DFT results

formula	symmetry	theory	remark	result
AlFe8	No. 148	r²SCAN	37% if the elements aren't told apart	share of the equilibrium shape on its main form of face 20 %
Ga3InO6	No. 8	r²SCAN	-	share of the equilibrium shape on its main form of face 47 %
Bi4Sc5Se	No. 139	r2SCAN+rVV10	100% if the elements aren't told apart	share of the equilibrium shape on its main form of face 67 %
Fe3Zn2	No. 2	r²SCAN	41% if the elements aren't told apart	share of the equilibrium shape on its main form of face 11 %
N4Sc3Ti	No. 65	r²SCAN	100% if the elements aren't told apart	share of the equilibrium shape on its main form of face 68 %
In3Se4	No. 166	r²SCAN	-	share of the equilibrium shape on its main form of face 82 %; elongation of the equilibrium shape 1
Bi3Sc4Te	No. 65	r2SCAN+rVV10	100% if the elements aren't told apart	share of the equilibrium shape on its main form of face 68 %
In6Mg2Sn	No. 12	r2SCAN+rVV10	53% if the elements aren't told apart	share of the equilibrium shape on its main form of face 27 %
As2SSc3	No. 71	r²SCAN	100% if the elements aren't told apart	share of the equilibrium shape on its main form of face 67 %
In2SbTe	No. 141	r2SCAN+rVV10	86% if the elements aren't told apart	share of the equilibrium shape on its main form of face 60 %
BeMoOs	No. 46	r²SCAN	52% if the elements aren't told apart	share of the equilibrium shape on its main form of face 27 %
Ni15O16	No. 12	r²SCAN	100% if the elements aren't told apart	share of the equilibrium shape on its main form of face 66 %